Computed values

crystal & space group & case & theory & remark & computed bandgap energy [eV] \\
\hline
Nb$_3$Al$_2$ & P4/mbm, #127 & (1 0 0)-oriented surface, 10.4 Å thin film & r2SCAN+SOC & - & 0.00 \\
PtSTe & Cm, #8 & - & HSE06+D3(BJ) & - & 0.00 \\
CrGe$_2$F$_6$ & P$\bar{1}$, #2 & - & HSE06+SOC & - & 3.34 \\
SrRhPdP$_2$ & I$\bar{4}$m2, #119 & (1 0 0)-oriented surface, 8.3 Å thin film & OFR2 & - & 0.00 \\
La$_3$Rh$_2$AgIn$_3$ & P$\bar{6}$2m, #189 & (10$\bar{1}$0)-oriented surface, 6.5 Å thin film & r2SCAN+rVV10 & - & 0.00 \\
Zr2In & P63/mmc & (11-20) surface, 10.0 Å film & PBEsol & - & 0.00 \\
Ta5W & Cmmm & (010) surface, 13.9 Å film & HSE06 & - & 0.00 \\
CaLa$_2$ZrO$_6$ & P2$_1$/c, #14 & (0 1 0)-oriented surface, 9.0 Å thin film & LDA & - & 3.14 \\
Bi$_3$InS$_6$ & P2$_1$/m, #11 & (0 1 0)-oriented surface, 4.0 Å thin film & HSEsol & - & 2.13 \\
Zr$_6$B$_2$CS$_3$ & C2/m, #12 & (1 0 0)-oriented surface, 22.5 Å thin film & HSE06 & - & 0.00 \\
NbFeGe & Pnma, #62 & (0 1 0)-oriented surface, 3.8 Å thin film & PBEsol & doubtful: so small a gap may close between the k-points & 0.03 \\
RuSeTe & P21/c & (010) surface, 12.3 Å film & HISS+SOC & - & 1.09 \\